DFT-r2SCAN gives Ru at the Ir(111)/3C-SiC(111) coincidence interface with Si-terminated SiC (ground-state solute site, one solute per 0.77 nm² of interface, lattice-matched at 4:3 surface cells with a 30° twist, SiC strained by 1.9% and 1.9%) (remark: an idealized interface, with no sites tried inside the SiC) a nearest Ir neighbor distance of the Ru solute of 2.68 Å, a Bader charge on the Ru solute atom of 0.40 e, a Hirshfeld magnetic moment of the Ru solute of 0.00 Bohr magnetons and a V$_{Vor}$(Ru solute) of 14.0 Å3.